Computed values

formula & space group & system & functional & remark & result \\
\hline
Fe2Ni3Cu & P4/mmm & - & MS-PBEl & - & DOS near E_F (about ±0.2 eV) 0.626 states/eV per atom; spin polarization near the Fermi level -52.49 %; largest single-site spin moment (m_max) 2.742 Bohr magnetons \\
Rb2BaThTe4 & P2/m & - & PET-OMat-S+D3(BJ) (machine-learned potential) & - & average volume per atom 41.7 Å^3/atom \\
RhSc2AlS6 & R-3 & - & vdW-DF2 & - & bulk modulus B 65 GPa \\
ordered In0.2Ga0.4Al0.4As & I-4m2 & +1.5% uniaxial strain along [110] & DFT-PBEsol & - & average volume per atom 23.9 Å^3/atom \\
CsHF & C2/m & at 3 GPa & PET-OMat-S (machine-learned potential) & - & average volume per atom 19.8 Å^3/atom \\
Pd2InGa & Fm-3m & - & DFT-HSE06 & doubtful: it includes the strain energy of another functional's geometry & heat of formation -0.69 eV/atom \\
CaHfO3 & R-3 & - & PBE0+SOC & - & calculated lowest direct bandgap 7.449 eV \\
ordered Sc0.2In0.6Ga0.2N & R3m & - & HISS & - & bulk modulus B 166 GPa \\